Calculated properties

| Formula | Theory | Result |
|---|---|---|
| interface of InAlN (In content 12.5%) with GaN, pseudomorphic on AlN(0001) | HSE06+SOC | conduction band step from In0.125Al0.875N to GaN -0.580 eV; calculated band gap of In0.125Al0.875N 4.46 eV; calculated band gap of GaN 3.32 eV |
| interface of InAlP (In content 93.75%) with In0.8125Al0.1875As0.3125P0.6875, pseudomorphic on InP(001) | HSE06+SOC | conduction band step from In0.9375Al0.0625P to In0.8125Al0.1875As0.3125P0.6875 0.0162 eV; valence band step from In0.8125Al0.1875As0.3125P0.6875 to In0.9375Al0.0625P -0.0862 eV; calculated band gap of In0.9375Al0.0625P 1.48 eV; calculated band gap of In0.8125Al0.1875As0.3125P0.6875 1.41 eV |